Computed values

rev-vdW-DF2 run on CH₃C adsorbed on Al/Cu-terminated θ-CuAl₂(101) finished: d(C_ads–Cu_surf), shortest = 1.96 Å, d(C_ads–Al_surf), shortest = 1.96 Å, internal C-C bond length of the adsorbate = 1.51 Å, C-H bond length of the adsorbed species = 1.10 Å
r²SCAN+rVV10 run on CoCp2 adsorbed on bare Cu(100), coverage 0.99 per nm², intact finished: length of the shortest adsorbate-to-surface C-Cu bond = 2.51 Å, largest Δr(Co–C) upon adsorption = -0.067 Å, largest Δr(C–C) upon adsorption = 0.031 Å